compound	symmetry	functional	remark	ΔH$_{mix}$ relative to YAg$_{2}$Al$_{2}$ (I4/mmm) and LaAg$_{2}$Al$_{2}$ (I4/mmm) [meV/atom]
LaY$_{2}$Ag$_{6}$Al$_{6}$	Fmmm	TM	doubtful: it includes the strain energy of another functional's geometry	-0.001